First-principles data

HSE run on α-alumina in No. 167, Al-site vanadium, charge -1, 3 unpaired electrons finished: on-site force constant of V (softest direction) = 22.6 eV/Å², on-site force constant of V (intermediate direction) = 25.9 eV/Å², on-site force constant of V (stiffest direction) = 25.9 eV/Å²
r²SCAN run on ZnO in P63mc, wurtzite structure, in shear on (10-10) along [-12-10], other stresses relaxed (remark: this method missed its lab check) finished: ideal shear strength (first peak of the true stress) = 6.84 GPa, ratio of the ideal strength to the shear modulus = 0.167
r2SCAN-D4//ωB97X-D3(BJ) run on gas-phase dissociative ionization e⁻ + GeMe(NMe2) → Ge(NMe2) + CH3⁺ + 2 e⁻ (remark: not checked against measurements) finished: thermochemical threshold energy at 0 K = 12.65 eV
transition-state theory on optB88-vdW//r2SCAN+rVV10 run on wz-CoO(0001) with 5.7 bridging OH nm⁻², as a model of the native oxide on cobalt, reaction [C5H7O2]* + Ru(EtCp)2 → EtCp* + [C5H7O2]Ru(EtCp)* (Ru(EtCp)2 = bis(ethylcyclopentadienyl)ruthenium) at a full inhibitor layer of acetylacetone (enol) (bound by Hacac + OH* → C5H7O2* + H2O; 2.8 per nm²), 1.40 nm² cell, gas at 10 Pa (remark: not checked against measurements; a structure isn't fully relaxed; from a constrained structure, not a true saddle; the final products' energy is unknown; this method nearly closes the oxide's gap; with estimated vibrations) finished: log10 of the net rate per site in s⁻¹, ignoring competing reactions (150 °C) = -60.2, log10 of the net rate per site in s⁻¹, ignoring competing reactions (250 °C) = -48.9, log10 of the net rate per site in s⁻¹, ignoring competing reactions (350 °C) = -41.2
r²SCAN run on amorphous multicomponent oxide with In, Ga and Zn cations in a mole ratio of 4:2:3, In atom (bonded to 6 O; 2.65 Å from the defect) at an O vacancy (charge +2; the missing O was bonded to 2 In, 1 Ga and 1 Zn; nearest metals Zn at 2.0 Å, In at 2.2 Å, Ga at 2.3 Å, In at 2.6 Å and Zn at 3.1 Å) (remark: such values missed their lab check, which had only other elements; a learned potential made the glass) finished: quadrupole coupling C_Q of ¹¹⁵In = 138 MHz, field-gradient asymmetry η = 0.27
r2SCAN + Boltzmann transport run on CsCl-type NiAl(110) under a thin melt-quenched Al2O3 layer, layer of 48 atoms per nm², mean of 2 samples, 93 Å² surface cell (remark: this method missed its lab check on pure metals; a learned potential made the layer) finished: diffuseness 1 - p of electron scattering (share of drift momentum lost, 0 if specular) = 0.651, added resistivity times thickness per surface of a thick film (averaged over current directions) = 9.01 μΩ cm nm, added resistivity times thickness per surface of a thick film (current along [001]) = 5.82 μΩ cm nm, added resistivity times thickness per surface of a thick film (current along [1-10]) = 12.22 μΩ cm nm
r2SCAN+rVV10//rev-vdW-DF2 run on reaction Mo(C6H6)2* → Mo(cyclo[CCHCHCHCHCH])(C6H6)* + H* on Mo/N-terminated β-Mo2N(001) (remark: this method puts whole depositions too far uphill) finished: reaction energy (each species adsorbed separately) = -3.24 eV
PBE0-D3(BJ)//ωB97X-D3(BJ) run on gas-phase dissociation Rh(NMe2)2 → Rh(NMe2) + NMe2 (remark: not checked against measurements) finished: bond dissociation energy at 0 K = 2.60 eV
one-shot HSE06 on r2SCAN+rVV10 orbitals and geometries run on slab model of the tetragonal Hf0.5Zr0.5O2 (001) surface (P42/nmc, free-standing, 6 cation layers), indexed on a 3.6 × 3.6 × 5.2 Å cell, Hf and Zr in alternate planes, with 2 HF taken up on each face per 26 Å² cell (remark: this method missed its lab check; it may have no barrier to the lower form; sensitive to the arrangement of H; only metastable; the k-mesh can miss a band edge) finished: ionisation energy (from the bulk band edge, mean of both faces) = 8.74 eV
r2SCAN on r2SCAN+rVV10 geometries run on a free-standing (001) film of 10 cation layers cut from rutile (P42/mnm) TiO2, at +2% biaxial strain, bare (remark: not checked against measurements; these methods wrongly put other TiO2 phases below rutile) finished: energy relative to the bulk rutile (P42/mnm) phase without strain = 405.7 meV per cation, energy of the equally strained crystal that it was cut from relative to the bulk rutile (P42/mnm) phase without strain = 20.9 meV per cation
r²SCAN run on indium zinc oxide (amorphous, 1 In per 5 Zn), Zn atom (bonded to 4 O; 2.92 Å from the defect) at an O vacancy (charge +2; the missing O was bonded to 4 Zn; nearest metals Zn at 1.7 Å, Zn at 2.1 Å, Zn at 2.9 Å, Zn at 2.9 Å and Zn at 3.0 Å) (remark: such values missed their lab check; a learned potential made the glass) finished: quadrupole coupling C_Q of ⁶⁷Zn = 27.6 MHz, field-gradient asymmetry η = 0.48
HSE run on HfO2 on GaAs(110), O atom (bonded to 2 Hf at 1.93 to 1.94 Å with an angle of 144°; 2.6 Å into the amorphous HfO2 from the interface) in a stack (remark: one small model of the interface) finished: intrinsic-atomic-orbital (IAO) charge of O (ground state) = -0.73 e